r²SCAN predicts that the recoil ejection of H from the surface of Si(110):H (one H per top Si atom) plus 9.6 nm⁻² of extra H (primary knock-on atom H in the topmost position, 1 H–Si bond to the slab, directed along the normal toward vacuum, 1.25 nm² cell, 0 K) has a pre-recoil H–Si bond distance between the kicked species and the surface of 1.49 angstrom and an atoms-in-molecules (AIM) charge on the kicked H before the impulse of -0.62 e.